First-principles data

Ta$_{3}$NbN$_{4}$O$_{4}$ (space group C2) was studied in PBE0, where its calculated band gap equals 3.14 eV.
A neutral In vacancy (next to 1 N) in In3GaN2As2 (space group Cm) (48-atom cell) was studied in HSE06 (remark: doubtful), where its net spin moment of the cell equals 0.250 μB and its largest spin moment on one atom equals 0.112 μB.
Within EAM (force field), FeCo$_{5}$ (space group P$\bar{6}$2m) is found to have a volume of 11.2 Å³ per atom.
The (101) surface of CaBi2F8 (space group I4/mmm) (10.0 Å film) was studied in PBEsol+D3(BJ), where its ionization potential equals 7.74 eV.
Within PBEsol, IrPdPtAgO$_{6}$ (space group R3) is found to have a bulk modulus of 181 GPa.
Within DD-RSH-CAM, Mg4SnSiO8 (space group C2/m) is found to have a calculated widest gap near the Fermi level of 7.111 eV and a calculated gap between filled and empty levels of 7.111 eV.
A sheet of LaH2I (space group P-3m1) (1 layer) was studied in PBEsol+D3, where its calculated band gap equals 1.98 eV.
A sheet of ZrSnS3Se (space group Cm) (2 layers) was studied in LDA (remark: doubtful: the smearing may have much effect on the result), where its ionization potential equals 6.47 eV.
RbAu$_{2}$AsS$_{4}$ (001) (space group I222) (d$_{slab}$ = 8.6 Å) was studied in r2SCAN, where its surface energy equals 0.14 J/m².
Ca$_{2}$AuCuP$_{2}$ (space group P$\bar{6}$m2) was studied in HSE06, where its density of states within about 0.4 eV of the Fermi level equals 0.161 states/eV per atom.
Within r2SCAN, a neutral Ca-on-Pt antisite (12-fold site) in CaPt5Sb (space group P-1) (42-atom cell, from the pure elements) is found to have a defect formation energy of -2.33 eV.
Within PBEsol, neutral H in an interstitial position (H$_{i}$) in MgAgF$_{4}$ (space group P2$_{1}$/c) (supercell of 24 atoms) is found to have a density of states within about 0.4 eV of the Fermi level of 0.299 states/eV per atom.
Within PBEsol, Zn substituting for Pd (site 4 of 4) in Pd9GaSn2 (space group P4/mmm) (11.1% Zn) is found to have a density of states within about 0.4 eV of the Fermi level of 0.286 states/eV per atom.
FePt4Ni3 (space group P4mm) was studied in r2SCAN, where its lattice constant a equals 3.796 Å and its lattice constant c equals 7.395 Å.
Within HSE06, the (100) surface of In5P2AsSb2 (space group Imm2) (6.5 Å film) is found to have an electron affinity of 4.29 eV.
Cr incorporated on the vanadium sublattice (Cr$_{V}$) (site 2 of 2) in V$_{3}$Mo$_{8}$ (space group C2/m) (1 in every 9 substituted) was studied in r²SCAN+rVV10, where its substitution energy equals 0.84 eV.
Au incorporated on the Rh sublattice (Au$_{Rh}$) in VRh$_{2}$Ga (space group P4/mmm) (1 in every 16 substituted) was studied in MS-B86bl (remark: doubtful: it includes the strain energy of another functional's geometry), where its substitution energy equals 0.87 eV.
Pt$_{2}$Ag (10$\bar{1}$1) (space group P$\bar{3}$m1) (d$_{slab}$ = 13.6 Å) was studied in optB86b-vdW, where its density of states within about 0.2 eV of the Fermi level equals 1.061 states/eV per atom.
Within PBEsol, TiCu5Ag3 (space group Imm2) is found to have an energy of formation of 0.11 eV per atom.
Ga$_{3}$AlN$_{3}$P (space group R3m) was studied in HISS, where its calculated widest gap near the Fermi level equals 1.470 eV and its calculated gap between filled and empty levels equals 1.470 eV.
Within HSE06, neutral H in an interstitial position (H$_{i}$) in Ba$_{2}$CuGa$_{3}$Ge$_{4}$ (space group P$\bar{4}$m2) (supercell size: 30 atoms, reference: pure elements) (remark: doubtful: it includes the strain energy of another functional's geometry) is found to have a defect formation energy of 0.28 eV.
In$_{4}$GaP$_{2}$As$_{3}$ (100) (space group C2) (d$_{slab}$ = 18.7 Å) was studied in MS-PBEl (remark: doubtful: it includes the strain energy of another functional's geometry), where its surface energy equals 0.76 J/m².
Within rev-vdW-DF2, Zr$_{3}$O (space group R$\bar{3}$c) is found to have a density of states within about 0.4 eV of the Fermi level of 0.619 states/eV per atom.
Within PET-OMat-S (machine-learned potential), Co incorporated on the Ni sublattice (CoNi) in Heusler ScNi$_{2}$Al (1 in every 16 substituted) is found to have a substitution energy of 0.30 eV.